CoNi7B4 (Amm2), -1% [001] uniaxial strain by DFT-PBEsol → longest Ni bond length in the first coordination shell 2.693 Å, average lateral strain 0.307 %
SrMgAg2In2 (P-3m1), under biaxial strain of +0.5% in the (0001) plane by HSE12s → average volume per atom 25.6 A^3/atom
manganese monosilicide (MnSi) (P213), using the WSi cell parameters by MACE-MPA-0 (machine-learned potential) → K0 28 GPa
MgCdZnHgTe4 (Pmm2), -2% [010] uniaxial strain by HSE12s → computed min. direct gap 1.461 eV
Ni7Cu2 (P-31m) by DFT-PBEsol → K0 216 GPa
CuAl (P-6m2) by DFT-r2SCAN → volumetric mass density 4.853 g cm⁻³, avg. NN distance rNN 2.501 Å, a 3.675 Å, cell length c 2.648 Å, smallest separation between any copper atom and another atom 2.501 Å [measured: CuAl (η, C2/m): density 5.31 g/cm³]
AgSnSb (P3m1) by PET-OMAD-S (machine-learned potential) (remark: without LO-TO splitting) → maximum zone-center phonon frequency (no LO-TO splitting) 126 1/cm
Ca2SnMg2Se5 (I4mm) by MACE-MPA-0 (machine-learned potential) → GH 24.70 GPa, VRH Young's modulus 63.47 GPa, c11 87.24 GPa, c12 33.54 GPa, c13 26.37 GPa, c33 95.46 GPa
Pt3ZrTeSe7 (P3m1), under an applied pressure of 1.5 GPa by r²SCAN+D3(BJ) → density of states N(E) averaged over approximately EF ± 0.4 eV 0.267 states/eV per atom
HfZr3N4 (C2/m) by vdW-DF2 → density of states N(E) averaged over approximately EF ± 0.2 eV 0.355 states/eV per atom
Li2SnP2 (P-3m1) by MS-B86bl (remark: doubtful: it includes the strain energy of another functional's geometry) → heat of formation -0.29 eV atom⁻¹
Ni5Ag3In4 (P3m1) by DFT-r2SCAN → average volume per atom 15.5 A^3/atom